r2SCAN ΔSCF on r2SCAN+rVV10 geometries predicts that a Cl atom (bonded to Zr; one of 4 alike) of intact adsorbed ZrCl4 on AlN(10-10), with one OH on each top Al and one H on each top N (coverage 1.08 per nm²) (remark: not checked against measurements; the surface is metastable, as it has a lower form) has a Cl 2p3/2 binding energy minus that of Cl bonded to Zr in gaseous ZrCl4 of -2.81 eV, an initial-state contribution to the Cl 2p3/2 core-level shift relative to Cl bonded to Zr in gas-phase ZrCl4 of -1.87 eV and a screening contribution to the Cl 2p3/2 binding energy shift with respect to Cl bound to Zr in gaseous ZrCl4 of -0.94 eV.
harmonic transition-state theory on r2SCAN+rVV10//rev-vdW-DF2 gives HCHO* dissociation to CH2* + O* on O/Mo(110) with an initial coverage of 10.7 O atoms/nm² (slab cell with a surface area of 1.12 nm²) (remark: the same calculation in rev-vdW-DF2 missed its lab check on clean surfaces' barriers; the layer has a lower arrangement that the search missed) a decadic logarithm of the forward rate coefficient in s⁻¹ at 200 °C of 3.3, a decadic logarithm of the forward rate coefficient in s⁻¹ at 300 °C of 5.1 and a decadic logarithm of the forward rate coefficient in s⁻¹ at 400 °C of 6.3.
r2SCAN predicts that 2H-CdS (P6₃mc) with I substituting for 1.39% of the S, 2.8×10²⁰ cm⁻³ (periodic dopant array, charge state q = 0, cell fixed to the undoped r2SCAN+rVV10 lattice, no SOC) (remark: not checked against measurements) has an electron Fermi energy (E_F − E_c) with the donors replaced by host atoms and their electrons compensated by jellium of 0.680 eV.
HSE06 predicts that vacant N site near the boundary between HfO2 and GaN(0001) (depth 1.5 Å in GaN, interface 1 = Ga-polar (0001) GaN meeting HfO2, 4 Ga nearest neighbours) (remark: one site in one model; a metastable level; the defect moves or rebonds away from this site; includes a wider rearrangement of the stack; not converged with the cell's size; this method missed its lab check) has a (+3/+2) charge transition level above the VBM of GaN of 1.89 eV, a trap level (+3/+2) below E_C of GaN of 1.32 eV, a +3/+2 CTL referenced to the VBM of amorphous HfO2 of 2.96 eV and a conduction band minimum of amorphous HfO2 minus the (+3/+2) charge transition level of 2.59 eV.
rev-vdW-DF2 predicts that an ordered monolayer of the phosphonic acid C11H26NO3P (R-PO(OH)2 → RPO3H* + ½ H2, R = 11-aminoundecyl) on bare (110) surface of RuAl (3.99 × 10¹⁴ molecules/cm², 1 per cell) (remark: this kind of calculation missed its lab check; r2SCAN+rVV10's magnetism here may be an artefact; such changes were mostly too negative) has a work function shift relative to the uncoated surface of -2.04 eV.
rev-vdW-DF2 gives the reaction Pt(cod)* → Pt* + cod* on Pt(111) (cod: 1,5-cyclooctadiene) (remark: this method missed its lab check; a much lower path may exist; DFT didn't follow the whole path) an energy barrier for the surface reaction from the adsorbed initial state of 2.20 eV.
HSE06 at r2SCAN's lattice predicts that oxygen-site sulfur in baddeleyite-type HfO2 (defect charge +2, O site with CN = 3, C1 point symmetry) has a S–O bond length at the defect of 1.691 Å.
PBEsol gives Sn diffusion along the symmetric tilt grain boundary of hcp Ru with boundary plane (11-22) and tilt axis [1-100] (remark: the same calculation in r2SCAN missed its lab check) an activation energy Q for diffusion parallel to [1-100], incl. any defect formation of 4.30 eV, an activation energy Q for diffusion parallel to [11-2-3], incl. any defect formation of 3.84 eV, an activation energy in the easiest direction minus the bulk value of -1.22 eV and a lowest grain-boundary diffusion activation energy relative to bulk, including the segregation energy of -1.81 eV.
ωB97M-V//ωB97X-D3(BJ) predicts that gaseous Se(OSiMe3) (name: (trimethylsiloxo)selenium) (remark: not checked against measurements) has an electron affinity E(optimized neutral) − E(optimized anion) of 2.01 eV.
r2SCAN predicts that an H on metal at interstitial H (charge -1) in amorphous In-Ga-Zn oxide (In:Ga:Zn = 5:1:6) (remark: such values missed their lab check, which had only other elements; a learned potential made the glass; some sites include a lasting rearrangement of the glass; most sites probably have a lower form) has a mean magnitude of the ²H quadrupolar coupling constant C_Q over 28 sites of 0.051 MHz, a smallest absolute ²H quadrupole coupling constant C_Q among 28 sites of 0.014 MHz, a magnitude of the ²H NQCC C_Q, highest of 28 sites of 0.074 MHz, a SD (1σ) of abs(C_Q) for ²H over 28 sites of 0.014 MHz, a mean abs(C_Q) of ²H over 3 sites coordinated by 2 In of 0.064 MHz and a ⟨abs(C_Q)⟩ of ²H over 8 sites bonded to 1 In and 1 Zn of 0.053 MHz.
r2SCAN+rVV10//rev-vdW-DF2 predicts that the reaction MoCp2* → Mo(cyclo[CCHCHCHCH])(Cp)* + H* on Mo/Si-terminated tetragonal MoSi2(110) (remark: the same calculation in rev-vdW-DF2 missed its lab check) has an energy barrier for the surface reaction from the adsorbed initial state of 0.40 eV.
r2SCAN predicts that magnesium-site titanium next to magnesium-site boron in MgO (magnesium oxide) (charge -1, Cs symmetry, local vibrational mode: the only one, mainly a stretch of O-B) (remark: its lab check passed, but had no case like this) has a harmonic frequency ω of 1062 cm⁻¹, a harmonic LVM frequency for ¹⁰B instead of ¹¹B at the defect B site of 1089 cm⁻¹ and a harmonic frequency ω with an O atom 1.37 Å away from the defect's B labeled as ¹⁸O instead of ¹⁶O of 1035 cm⁻¹.
r2SCAN predicts that an O vacancy near the SiO2/Si0.75Ge0.25(110) interface, Si0.75Ge0.25 coherently strained to Si (layer: amorphous SiO2, distance from interface 2: 3.4 Å, bonded atoms: 2 Si) (remark: one site in one model; shallow levels aren't counted) has a q (E_VBM ≤ E_F ≤ E_CBM, Si0.75Ge0.25) of 0.00 e.
rev-vdW-DF2 predicts that an ordered monolayer of the alkene C8H8 (C-H* + R-CH=CH2 → C-CH2CH2R*, R = phenyl) on diamond(111) with each outermost C atom bearing one H (remark: not checked against measurements; a small difference, which magnifies errors) has an incremental reaction energy per added molecule (3.65 → 4.56 nm⁻², negative if exothermic) of -1.2 eV and an incremental reaction energy per added molecule (4.56 → 5.21 nm⁻², negative if exothermic) of 2.6 eV.
r2SCAN with HSE06 band edges predicts that gallium-site niobium in GaP (gallium phosphide) (remark: a charge may not be stable) has a max. stable charge state q of 2 e.
r2SCAN on r2SCAN+rVV10 geometries gives a surface Ir atom (bonded to 9 Ir, and to Si of the adsorbate; 0.1 Å above the adsorbate-free surface's top heavy atom) beside reacted SiH2(NHtBu)2 (split into C8H20N2Si (on Ir) and 2 × H (on Ir)) on Ir(111) (clean surface) (0.63 nm⁻² coverage) (remark: other products may be lower) a ground-state Bader charge of Ir of -0.52 e and a Q_Bader of Ir (final state, incl. core-hole charge) of -0.62 e.
LAK on r2SCAN geometries gives an O atom (neighbours Ga at 1.80 Å (which has 3 O), Ga at 1.95 Å (5 O), Zn at 1.95 Å (4 O); 2.7 Å from the defect) at an O vacancy (charge +2; the missing O was bonded to 1 In, 1 Ga and 1 Zn; nearest metals Ga at 2.4 Å, Zn at 2.6 Å, In at 2.6 Å, Ga at 2.8 Å and Ga at 2.9 Å) in a-InGaZnO (In:Ga:Zn = 1:4:1) (remark: such values missed their lab check; a learned potential made the glass) a ¹⁷O C_Q of 6.41 MHz and a quadrupole asymmetry parameter η of 0.46.
PBEsol on HSE06 geometries gives an interstitial lithium atom next to oxygen-site carbon in alpha-quartz SiO2 (charge 0, spin 1/2, about C1 symmetry, nucleus: Si with 3 O at 1.60 to 1.66 Å and 1 C at 1.86 Å, part of the defect, 1.86 Å from the atom with the most spin) a spin density integrated over the atom's Voronoi cell of 0.015 electrons.
PBE0-D3(BJ) on r2SCAN+rVV10 geometries gives the reaction As-Se + HF → As-F + H-Se of one molecule with one As-Se bond in glassy As2Se3 (one site chosen for a low-lying TS, d(As–Se) = 2.49 Å, ∠As–Se–As = 90°, 3 Se on the attacked As, 2 As on the leaving Se) (remark: not checked against measurements; a learned potential made the glass) a pre-reactive complex energy relative to the separated reactants (free molecule and empty glass) of -0.24 eV.
r2SCAN predicts that aluminum-site scandium in YAG (Al5Y3O12) (site 16a, first coordination shell 6 × O, average site–O distance 1.92 Å) (remark: this charge state isn't settled) has a r_min(Sc–O), charge state q = +1 of 2.05 Å and a scandium displacement from the lattice site in the +1 charge state of 0.04 Å.
HSE06 predicts that an interstitial gold atom in 4H-SiC (4H polytype, charge +2, spin 1/2, about Cs symmetry, nucleus: C with 3 Si at 1.83 to 1.84 Å and 1 Au at 2.10 Å, with the most spin) has a principal ¹³C hyperfine coupling constant of smallest magnitude of -5.35 MHz, a principal ¹³C hyperfine coupling constant of intermediate magnitude of -5.91 MHz, an A(¹³C) principal value (largest in magnitude) of 95.9 MHz and a core contribution to A_iso(¹³C) of -39.8 MHz.
r2SCAN gives a Ga atom (bonded to 5 O; to 4 O without the defect; 2.64 Å from the defect) at an O vacancy (charge 0; the missing O was bonded to 3 Ga; nearest metals Ga at 1.6 Å, Ga at 2.5 Å, Zn at 2.6 Å, Ga at 2.6 Å and Ga at 3.3 Å) in a-InGaZnO (In:Ga:Zn = 1:3:2) (remark: not checked against measurements; a learned potential made the glass; with the core hole its sign may differ) an initial-state chemical shift of the Ga 1s binding energy from its mean in the defect-free film of 0.28 eV and an initial-state chemical shift of the Ga 1s XPS binding energy from the same atom's defect-free value of -0.33 eV.
PBEsol on HSE06 geometries predicts that Ge on Zr's site next to Ta on Zr's site in monoclinic ZrO2 (P21/c) (charge 0, spin 1/2, about C1 symmetry, nucleus: O with 3 Zr at 2.10 to 2.22 Å, 2.42 Å from the atom with the most spin) (remark: this charge is never the stable one) has an isotropic hyperfine parameter a for ¹⁷O of -30.7 MHz, an anisotropic ¹⁷O hyperfine coupling constant b (A∥ = a + 2b) of -8.19 MHz, an eQV_zz/h at the ¹⁷O nucleus of -1.08 MHz and a spin density integrated over the atom's Voronoi cell of 0.065 electrons.
ωB97M-V/SMD//B3LYP-D4 with 12 explicit outer waters gives the water-solvated [Zr(C4H5NO4)(OH)2(H2O)2] complex (pentagonal bipyramidal, singlet, ligand bound by 1 amine N and 2 carboxyl O; ligand, in any protonation state: L-aspartate) a sum of IAO charges on the outer-shell water molecules of -0.03 e.